{"formula": "zinc germanium dinitride", "sg": "P3m1, trigonal", "case": "ε_[112̄0] = +0.8%, uniaxial", "xc": "PET-OMAD-S (machine-learned potential)", "E_strain [meV atom⁻¹]": 0.509, "axial stress under uniaxial loading (tensile positive) [GPa]": 1.722}
{"formula": "Ti₇NiSi₈", "sg": "Cm, monoclinic", "case": "-4.5% equibiaxial strain in (001)", "xc": "SevenNet-l3i5 (machine-learned potential)", "E_strain [meV atom⁻¹]": 38.17, "direction-averaged in-plane stress σip (positive for tension) [GPa]": -9.190}
{"formula": "alpha-MoSi2", "sg": "I4/mmm", "case": "+2.4% uniaxial strain along [001], other dimensions held", "xc": "PET-MAD-S 1.6 (machine-learned potential)", "E_strain [meV atom⁻¹]": 10.71, "axial stress under uniaxial loading (tensile positive) [GPa]": 10.29}
{"formula": "strontium hafnium oxide", "sg": "Imma, orthorhombic", "case": "-1.5% equibiaxial strain in (001)", "xc": "PET-MAD-S 1.6 (machine-learned potential)", "E_strain [meV atom⁻¹]": 5.945, "direction-averaged in-plane stress σip (positive for tension) [GPa]": -4.748}